At the DFT (r2SCAN) level, PrBi2O4Br in P4/mmm shows a mean Bader charge on praseodymium atoms of 2.26 e, a mean Bader charge on bismuth atoms of 1.87 e, a mean Bader charge on oxygen atoms of -1.32 e and a mean Bader charge on bromine atoms of -0.72 e.
At the r2SCAN+rVV10 level, NaAgCaBr4 in Imma shows an energy above the convex hull of 26 meV per atom, a cohesive energy (E_coh) of 3.38 eV per atom and a mass per unit volume of 3.90 g/cm3.